Calculated properties

compound & case & theory & remark & bond cleavage energy at 0 K [eV] \\
\hline
gas-phase dissociation OsMe → Os + CH3 & - & B2GP-PLYP-D3(BJ)//ωB97X-D3(BJ) & not checked against measurements & 2.49 \\
the gas-phase dissociation TiCl2(OH) → TiCl(OH) + Cl & - & CCSD(T)//ωB97X-D3(BJ) & not checked against measurements & 4.77 \\
gas-phase bond fission of CHF$_{2}$I yielding CHFI + F & - & r2SCAN-D4//ωB97X-D3(BJ) & not checked against measurements & 4.84 \\
gas-phase dissociation Ru(EtCp)Et → Ru(EtCp) + C2H5 & - & B2GP-PLYP-D3(BJ)//ωB97X-D3(BJ) & not checked against measurements & 3.25 \\
gas-phase bond fission of MoClI yielding MoI + Cl & - & PBE0-D3(BJ)//ωB97X-D3(BJ) & not checked against measurements & 3.81 \\
gas-phase dissociation Hf(NEt2)2 → Hf(NEt2) + NEt2 & - & PBE0-D3(BJ)//ωB97X-D3(BJ) & not checked against measurements & 3.63 \\
the gas-phase dissociation SiH2(OMe) → SiH(OMe) + H & - & ωB97M-V//ωB97X-D3(BJ) & not checked against measurements & 2.17 \\
gas-phase bond fission of GeBr$_{3}$ yielding GeBr$_{2}$ + Br & - & r2SCAN-D4//ωB97X-D3(BJ) & not checked against measurements & 1.70 \\
dissociation of gaseous W(CO)$_{4}$ into W(CO)$_{3}$ and CO & - & PBE0-D3(BJ)//ωB97X-D3(BJ) & not checked against measurements & 2.04 \\
gas-phase dissociation Mo(NMe2)2 → Mo(NMe2) + NMe2 & - & PBE0-D3(BJ)//ωB97X-D3(BJ) & not checked against measurements & 3.09 \\
dissociation of gaseous Mo(CO)(NO) into Mo(NO) and CO & - & ωB97M-V//ωB97X-D3(BJ) & not checked against measurements; a ground state's spin is unsure; spin-contaminated & 0.97 \\
gas-phase bond fission of PtOF yielding PtF + O & - & PBE0-D3(BJ)//ωB97X-D3(BJ) & not checked against measurements; a ground state's spin is unsure & 4.39 \\
gas-phase dissociation SiI(NMe2)2 → SiI(NMe2) + NMe2 & - & B2GP-PLYP-D3(BJ)//ωB97X-D3(BJ) & not checked against measurements & 2.06 \\
gas-phase dissociation Pt(MeCp)Me2 → Pt(MeCp)Me + CH3 & - & B2GP-PLYP-D3(BJ)//ωB97X-D3(BJ) & not checked against measurements; a ground state's spin is unsure & 2.44 \\
the gas-phase dissociation AlCl2(NEtMe) → AlCl(NEtMe) + Cl & - & r2SCAN-D4//ωB97X-D3(BJ) & not checked against measurements & 4.99 \\
gas-phase dissociation Se(tBu)Cl → Se(tBu) + Cl & - & CCSD(T)//ωB97X-D3(BJ) & not checked against measurements & 2.71 \\
gas-phase dissociation SiH3(NHtBu) → SiH3 + NHtBu & - & r2SCAN-D4//ωB97X-D3(BJ) & not checked against measurements & 3.77 \\
gas-phase dissociation Me2S2 → CH3SS + CH3 & parent molecule: dimethyl disulfide & CCSD(T)//ωB97X-D3(BJ) & not checked against measurements & 2.46 \\
gas-phase dissociation AsH2(NEt2) → AsH2 + NEt2 & - & r2SCAN-D4//ωB97X-D3(BJ) & not checked against measurements & 1.95 \\
the gas-phase dissociation SnF3Cl → SnF3 + Cl & - & CCSD(T)//ωB97X-D3(BJ) & not checked against measurements & 3.63 \\
gas-phase dissociation ScCl2(OMe) → ScCl(OMe) + Cl & - & ωB97M-V//ωB97X-D3(BJ) & not checked against measurements & 5.23 \\
gas-phase dissociation GeMeCl3 → GeCl3 + CH3 & - & CCSD(T)//ωB97X-D3(BJ) & not checked against measurements & 3.43 \\
the gas-phase dissociation AuMe(C2H4) → Au(C2H4) + CH3 & - & PBE0-D3(BJ)//ωB97X-D3(BJ) & not checked against measurements & 3.26 \\
gas-phase bond fission of SiCl$_{3}$Br yielding SiCl$_{2}$Br + Cl & - & PBE0-D3(BJ)//ωB97X-D3(BJ) & not checked against measurements & 4.49 \\